Calculated properties

HSE06 run on trigonal Cd6S4SeTe (P3m1) finished: calculated largest spacing between adjacent energy levels near the Fermi level = 0.737 eV, calculated highest occupied to lowest unoccupied eigenvalue gap = 0.737 eV
WC run on NbSi (P213), Ta substituting for Nb, 1 in 16 (remark: doubtful: it includes the strain energy of another functional's geometry) finished: ΔE_sub = 0.0 eV
PBEsol run on LaHS2 (P21/m) (remark: without LO-TO splitting) finished: highest-frequency Γ mode without LO–TO splitting = 2563 cm⁻¹
PBEsol run on monoclinic Mg3ZnAl (C2/m), (110)-oriented surface, thickness t = 8.4 Å finished: average DOS within approximately ±0.2 eV of the Fermi level = 0.471 states/eV per atom
EAM (force field) run on orthorhombic AuAg (Pmma), (110)-oriented surface, thickness t = 12.2 Å finished: surface formation energy = 1.1 J m⁻²
r2SCAN run on Sr2Pt3Al4Ge (P-4m2), Ga substituting for Ge, 1 in 4 finished: lattice parameter a = 4.380 Å, c lattice constant = 10.42 Å, mean dopant-site bond length (CN = 4) = 2.594 Å, ΔV_atom/V_atom = 0.086 %
GW (G0W0 from r²SCAN) run on orthorhombic yttrium orthoaluminate finished: calculated largest spacing between adjacent energy levels near the Fermi level = 8.001 eV, calculated highest occupied to lowest unoccupied eigenvalue gap = 8.001 eV
r²SCAN+D3(BJ)-ATM run on tetragonal Cs4RuO4 (I4/m) (remark: not the ground state) finished: V/N = 24 A^3/atom